Compound; Symmetry; Case; Functional; Remark; Result
rock-salt InAs; Fm-3m; Si substituting for As, 12.5% Si; r2SCAN meta-GGA; doubtful: the k-mesh, or the interpolation on it, may be too coarse; mean dopant–neighbour distance over the 6 closest atoms 2.846 angstrom
wolframite-type indium vanadate; #13; P at the In position, sublattice concentration 1/4; r2SCAN meta-GGA; -; "mean dopant–neighbour distance over the 6 closest atoms 2.032 angstrom; relative change in mean atomic volume 5.650 %"
Pb6SnSe2Te5; #107; As at the Te position (site 1 of 5), with 4% arsenic; r2SCAN meta-GGA; -; mean dopant–neighbour distance over the 6 closest atoms 3.006 angstrom
rock-salt lead telluride; #225; Zn at the Pb position, sublattice concentration 1/16; r2SCAN meta-GGA; doubtful: a label or description may not fit the structure that was computed; mean dopant–neighbour distance over the 6 closest atoms 3.192 angstrom
BaRuO3; P63mc; Fe substituting for Ru, 16.7% Fe; r2SCAN meta-GGA; doubtful: the run may have ended in a false, metastable or unconverged electronic or spin state; "mean dopant–neighbour distance over the 6 closest atoms 1.888 angstrom; relative change in mean atomic volume -1.768 %"
BiNiF6; #148; Pb at the Bi position, sublattice concentration 1/4; r2SCAN meta-GGA; -; mean dopant–neighbour distance over the 6 closest atoms 2.092 angstrom
Ca2TeCl2; #164; Se at the Te position, sublattice concentration 1/6; r2SCAN meta-GGA; -; mean dopant–neighbour distance over the 6 closest atoms 3.043 angstrom
LiSnBr3; #161; Al at the Sn position, sublattice concentration 1/8; HSE06 hybrid DFT; doubtful: the result may have an error that comes from the set-up or the analysis; mean dopant–neighbour distance over the 6 closest atoms 2.983 angstrom